Simulation summary

Ga3InSe3Te (P3m1, #156) (ε_[11-20] = +1%, uniaxial) was studied in PBE+D3(BJ), where its lattice constant a equals 3.901 Å, its lattice constant c equals 16.36 Å, its density equals 5.267 g/cm³, its mean distance to the nearest neighbour equals 2.544 Å, its shortest distance from In to its first shell of neighbours equals 2.614 Å and its longest distance from In to its first shell of neighbours equals 2.786 Å.
GeO4Si (P63, #173) was studied in DFT-PBE, where its lattice constant a equals 5.136 Å, its lattice constant c equals 8.944 Å, its density equals 2.677 g/cm³, its mean distance to the nearest neighbour equals 1.645 Å, its shortest distance from O to its first shell of neighbours equals 1.614 Å and its longest distance from O to its first shell of neighbours equals 1.750 Å.
CdF6TlV (P42nm, #102) was studied in PBE+U, where its lattice constant a equals 5.406 Å and its lattice constant c equals 10.45 Å.
Mo2PtS8Ti (P3m1, #156) (biaxial ε∥ = +2%, (0001) plane) was studied in PBE+D3(BJ), where its lattice constant a equals 3.292 Å, its lattice constant c equals 23.29 Å, its density equals 5.251 g/cm³, its mean distance to the nearest neighbour equals 2.420 Å, its shortest distance from Pt to its first shell of neighbours equals 2.353 Å and its longest distance from Pt to its first shell of neighbours equals 2.483 Å.
Al2CoNi (P4/mmm, #123) was studied in DFT-PBE, where its lattice constant a equals 2.890 Å, its lattice constant c equals 5.702 Å, its density equals 5.984 g/cm³ and its mean distance to the nearest neighbour equals 2.484 Å.
Within DFT-PBE, Fe12GaGe11Sc2 (P-6m2, #187) is found to have a lattice constant a of 5.027 Å and a lattice constant c of 16.24 Å.
O3RuTi (R3c, #161) (ε_[0001] = +2%, uniaxial) was studied in DFT-r2SCAN, where its lattice constant a equals 4.833 Å, its lattice constant c equals 15.24 Å, its density equals 6.365 g/cm³, its mean distance to the nearest neighbour equals 1.966 Å, its shortest distance from Ti to its first shell of neighbours equals 1.944 Å and its longest distance from Ti to its first shell of neighbours equals 2.113 Å.
B2Co2FeNi (Fmm2, #42) (biaxial ε∥ = -3%, (100) plane) was studied in DFT-PBEsol, where its lattice constant a equals 4.309 Å, its lattice constant b equals 6.839 Å, its lattice constant c equals 6.741 Å, its density equals 8.492 g/cm³, its mean distance to the nearest neighbour equals 2.076 Å and its shortest distance from B to its first shell of neighbours equals 2.069 Å.